crystal	space group	case	method	calculated smallest direct gap [eV]
WMoO6 (tungsten molybdenum oxide)	Amm2, no. 38	+3% [010] uniaxial strain, lateral dimensions fixed	PBE0@PBE	3.954